DFT-r2SCAN predicts that the N-Zn pair (N_O–Zn_Al) in α-aluminium oxide (in its lowest form at each charge) (remark: not checked against measurements) has a relaxation volume (charge 0) of 7.0 Å³.

HISS predicts that the Be-Sc pair (Be_Ga–Sc_Ga) in wurtzite gallium mononitride (net spin 1 μB at charge 0 and 0 μB at charge -1) (remark: this method missed its lab check) has a transition level above valence band (0/-1) of 0.97 eV and a transition level below conduction band (0/-1) of 3.09 eV.

r2SCAN+rVV10//rev-vdW-DF2 predicts that the reaction Rh(C2H4)2(Cp)* + O* → Rh(C2H4)2* + cyclo[CH(O)CHCHCHCH]* on Rh(111) precovered with 5.1 O per nm² (1.57 nm² cell) (remark: the same calculation in rev-vdW-DF2 missed its lab check on clean surfaces' barriers; only an estimate, as no saddle converged; the slab's lower magnetic state isn't used; the clean surface's cell may differ in width; the clean surface's value is doubtful; it binds differently on the clean surface) has an energy of the transition state less that on the clean surface, both relative to the gas of 1.52 eV.

r2SCAN (VASP) predicts that substitutional Be solute on the Ag site at a coherent (111) twin boundary in cubic metallic silver (Ag) [Fm-3m] (relative to its site in the bulk) (remark: not checked against measurements) has a site energy (0.0 Å from the fault's middle, in hexagonal stacking) of -0.013 eV, a site energy (2.4 Å from the fault's middle, in cubic stacking) of 0.006 eV and a site energy (4.8 Å from the fault's middle, in cubic stacking) of 0.000 eV.

rev-vdW-DF2 predicts that W_5/m-WO3(001) (clean surface) (lowest form found, unreacted with the surface) (remark: the same calculation in r2SCAN+rVV10 missed its lab check; may include a change of the surface itself) has an energy per atom relative to the bulk metal of 2.04 eV and a binding energy per atom against free atoms (positive if bound) of 6.69 eV.

DFT-r2SCAN gives an O atom (of a hydroxyl; neighbours In at 2.20 Å (which has 6 O), In at 2.26 Å (3 O), In at 2.44 Å (6 O); H at 0.973 Å; 0.97 Å from the defect) at interstitial H (charge -1; as a hydroxyl; nearest metals In at 2.6 Å, In at 2.7 Å, In at 2.8 Å, In at 3.5 Å and In at 3.6 Å) in amorphous In2O3 (a-In2O3) (remark: such values missed their lab check; a learned potential made the glass; the structure isn't a minimum in HSE06; it may ionize in a larger cell; metals trap two of the electrons, and in HSE06 such forms are almost never as stable as charge +1; includes a lasting rearrangement of the glass) a quadrupole coupling C_Q of ¹⁷O of -5.92 MHz and a field-gradient asymmetry η of 0.39.

r2SCAN-D4//ωB97X-D3(BJ) predicts that the gas-phase ion-pair formation e⁻ + CrO2(OiPr)2 → CrO(OiPr)2⁺ + O⁻ + e⁻ (remark: not checked against measurements; the double hybrid and the other functionals disagree) has a thermochemical threshold energy at 0 K of 11.33 eV.

r2SCAN molecular dynamics predicts that one impact of a neutral 50 eV Ar atom on m-HfO2(-111) fluorinated to 18.3 F atoms/nm² (incident at 75° from the normal, on a line that passes 0.66 Å from F 1.8 Å above the top and 1.29 Å from F 1.0 Å above the top, slab at 0 K, at the moment of the greatest force on the projectile) (remark: one trajectory, not a mean) has a force on the projectile of 33.2 eV/Å, a distance from the projectile to the nearest F atom of 1.49 Å, a depth of the projectile (below the host's highest atom, negative above it) of -2.83 Å and a kinetic energy of the projectile of 33.92 eV.

DFT-PBEsol gives the band of the O-H stretch of OH bonded to Ga and Mo (one mode per cell) at the reacting site after the step O-H* + MoO2Cl2 → O-MoO2Cl* + HCl on a-InGaZnO4 (6.9 OH/nm²) (1.2 nm² cell) (remark: such values missed their lab check in r2SCAN+rVV10; one small patch, and a learned potential made the glass; the product may have lower forms) a harmonic wavenumber of 3670 cm-1.

r2SCAN ΔSCF on r2SCAN+rVV10 geometries gives a Cl atom (in BCl2; bonded to B; one of 2 alike) of reacted BCl3 (split into BCl2 (on Si) and Cl (on Si)) on clean Si(111)-(2×2) adatom–rest-atom surface (coverage 0.65 per nm²) (remark: its lab check passed, but had no case like this; the real surface's full reconstruction is left out; other products may be lower; less sure, as electrons probably drifted into a level that the hole pulls down) a core-level Cl 2p3/2 binding energy (from the vacuum level of the adsorbate-free surface, calibrated to one measured line) of 204.63 eV.

DFT-HSE06 gives a C vacancy near the interface of SiO2 on the (11-20) face of 4H-SiC (0.8 Å into the 4H-SiC from interface 2, at a site bonded to 1 O + 3 Si) (remark: one site in one model; one charge is only metastable; the defect moves or rebonds away from this site; includes a wider rearrangement of the stack; this method missed its lab check) a transition level above valence band of amorphous SiO2 (0/-2) of 5.85 eV and a transition level below conduction band of amorphous SiO2 (0/-2) of 1.62 eV.

DD-r2SCAN predicts that the C-K pair (C_O–K_i) in low quartz (silicon(IV) oxide) (in its lowest form at each charge) (remark: depends on the cell's size; not checked against measurements) has a relaxation volume (charge +1, Fermi level at the valence band top) of 42.3 Å³ and a relaxation volume (charge +1, Fermi level at the conduction band bottom) of 62.9 Å³.

rev-vdW-DF2 gives Ni(PF3) adsorbed on Ni-terminated δ-Ni2Si(100) (axes b < a < c) precovered with 1.9 PF3 per nm² (1.05 nm² cell) (remark: this method missed its lab check on clean surfaces) a formation energy (against Ni(s), HF(g), PH3(g) and H2(g)) of -2.97 eV and a change in adsorption energy from the clean surface (positive if weaker) of 0.02 eV.

HSE06 (relaxed in HSE06) predicts that interstitial Cl in amorphous In-Zn oxide (In:Zn = 5:1) (at a site where it rests at charge -1 as a chloride ion, with Cl bonded to In at 2.65 Å, In at 2.74 Å, In at 2.82 Å, In at 2.93 Å, Fermi level at the conduction band minimum, against ½Cl2) (remark: a learned potential made the glass; not checked against measurements; one site in one model; includes a lasting rearrangement of the glass) has a formation energy (charge -1) of 0.13 eV.

ωB97M-V/SMD//B3LYP-D4 gives aqueous-phase oxidative attack of H2SO5 on the Ge–Ge bond of a GeH2(OH)-GeH3 cluster representing germanium (3 further explicit waters, etchant at 1 mol/L, its parts already together, multistep oxidation) (remark: this method missed its lab check; probably too high, as this functional overestimates saddles with a long O-O bond) a Gibbs energy of the third transition state relative to the separated reactants (2 Ge-O bonds form, Ge-Ge breaks, O-O breaks and H transfer, 25 °C) of 116.3 kJ/mol.

DFT-PBEsol gives the band of the antisymmetric Si-F stretch of F bonded to Mo and Si (one mode per cell) at the reacting site before the step F* + SiF3* → SiF4 (earlier: SiF4 dissociates at its bond to F) on clean (110) surface of molybdenum (1.1 nm² cell) (remark: not checked against measurements) an infrared intensity (per cell, field normal to the surface) of 3.4 km/mol.